Calculations on the (0 0 1) NaH surface (Fm-3m) (t_film = 9.6 Å) with HSE06@PBE yield an electron affinity of 0.9 eV.
Calculations on Ge substituting for Al in antiperovskite La3AlN (Pm-3m) (1 in 8) with HSE06 yield a substitution energy of -0.7 eV.
With PBEsol, we obtain for silver incorporated on the hafnium sublattice (4-fold site) in Hf3Ge2 (P4/mbm) (1 of 18 replaced) a density of states within about 0.4 eV of the Fermi level of 0.571 states/eV per atom.
Calculations on iron incorporated on the manganese sublattice in SrMnP (P4/nmm) (1 of 8 replaced) with HSE06 (remark: doubtful) yield a net spin moment of the cell of 31.33 μB.
With HSE06, we obtain for neutral interstitial barium in Ba2ScZrO6 (Fm-3m) (supercell size: 30 atoms) a density of states within about 0.4 eV of the Fermi level of 0.446 states/eV per atom.
With r2SCAN+D3(BJ)+SOC, we obtain for an isolated sheet of PbMnBr4 (P2/m) (number of layers: 1) a largest spin moment on one atom of 4.535 μB and a largest orbital moment on one atom, in size of 0.006 μB.
Calculations on the (0 0 1) V3Ru surface (Cmcm) (t_film = 4.2 Å) with vdW-DF3-opt1 yield a work function of 4.7 eV.
Calculations on a neutral vacant titanium site in TiVInC (P-3m1) (32-atom supercell, referenced to the pure elements) with r2SCAN yield a defect formation energy of 4.9 eV.
Calculations on Se substituting for Sn in Sn6SiO8 (F-43m) (16.7% Se) with HSE06 (remark: doubtful: the cell's symmetry or starting geometry may have kept it from a lower structure) yield a mean distance from the doped site to its 2 nearest neighbours of 1.790 Å and a change in volume per atom of -1.904 %.
Calculations on neutral interstitial sulfur in Zn3S2Se (P3m1) (supercell size: 24 atoms) with LDA yield a computed widest gap near the Fermi level of 0.904 eV and a computed gap between filled and empty levels of 0.904 eV.
With HSE06, we obtain for the (110) surface of FeCo2Ni2 (I4mm) (7.0 Å film) a computed band gap of 0.0 eV.
Calculations on a neutral vacant germanium site (site 3 of 3) in Si2CGe (Pmm2) (supercell size: 48 atoms) with LDA yield a density of states within about 0.4 eV of the Fermi level of 0.134 states/eV per atom.
Calculations on the (010) surface of Sr2SiO4 (Fddd) (12.7 Å film) with MACE-MPA-0 (machine-learned potential) yield a surface energy of 1.2 J/m2.
Calculations on the (110) surface of Zr2CoGe (P21/m) (9.0 Å film) with PBEsol yield a surface energy of 2.2 J/m2.
Calculations on aluminum incorporated on the nickel sublattice (8-fold site) in Ni5Si3 (P63/mcm) (1 of 20 replaced) with r2SCAN yield a density of states within about 0.4 eV of the Fermi level of 0.332 states/eV per atom.
Calculations on the (11-20) LiNbO2 surface (R3m) (t_film = 8.7 Å) with r2SCAN yield an ionization energy of 3.1 eV.
With LDA, we obtain for the (1 0 0) V3Co7 surface (C2/m) (t_film = 18.6 Å) (remark: doubtful: the cells may be in different spin or electronic states, so their differences needn't come from the stated change) a density of states within about 0.2 eV of the Fermi level of 1.044 states/eV per atom.
Calculations on the (001) surface of Zr6Zn5In (Immm) (6.5 Å film) with r2SCAN yield a mean distance to the nearest neighbour of 2.856 Å, a distance between the film's outermost nuclei of 4.779 Å and a shortest distance between two atoms of 2.818 Å.
With PET-OMAD-S+D3(BJ) (machine-learned potential), we obtain for Na2LiCa6N3Te3 (C2/m) an energy of formation of -1.2 eV/atom.
Calculations on TlAuI6 (C2/m) with r2SCAN yield an energy of formation of -0.4 eV/atom.
With r2SCAN+rVV10, we obtain for Pb4O2SBr2 (C2/m) a hole mass (harmonic mean over directions) of 1.256 m_e.
With r2SCAN, we obtain for the (100) surface of Pt8Al (I4/mmm) (4.1 Å film) a surface energy of 2.3 J/m2.
Calculations on cadmium incorporated on the technetium sublattice in VTc (Pm-3m) (1 of 16 replaced) with PBEsol yield a density of states within about 0.4 eV of the Fermi level of 0.621 states/eV per atom.
With PBEsol+D3, we obtain for the (010) surface of MgHgS2 (Cm) (6.2 Å film) an electron affinity of 4.1 eV.
With HSE06, we obtain for In3Ga2AsNSb3 (P1) (remark: doubtful: it includes the strain energy of another functional's geometry) an energy of mixing from In3Ga2N2Sb3 and In3Ga2As2Sb3 in the C2 structure of 4.802 meV/atom.
Calculations on VHfTaO6 (P42nm) with PBEsol yield a net moment of 0.2 μB/atom.
With PBEsol, we obtain for phosphorus incorporated on the tellurium sublattice (site 2 of 3) in Sc5Te8 (C2/m) (1 of 16 replaced) a substitution energy of 1.6 eV.
With r2SCAN+rVV10, we obtain for the (1 1 0) Mg3PdAu surface (Cmcm) (t_film = 9.0 Å) (remark: doubtful) a density of states within about 0.2 eV of the Fermi level of 0.399 states/eV per atom.
With r2SCAN, we obtain for the (10-10) surface of WCr2 (P63/mmc) (4.1 Å film) a density of states within about 0.2 eV of the Fermi level of 1.104 states/eV per atom.
With r2SCAN, we obtain for the (11-20) ordered PdIn0.5Ga0.5 surface (P63/mmc) (t_film = 8.3 Å) a density of states within about 0.2 eV of the Fermi level of 0.399 states/eV per atom.
Calculations on the (1 0 0) Ru3Ir surface (Imm2) (t_film = 5.4 Å) with r2SCAN yield a surface energy of 3.5 J/m2.
Calculations on a sheet of AsO2 (Pnma) (2 layers) with LDA yield an electron affinity of 5.1 eV.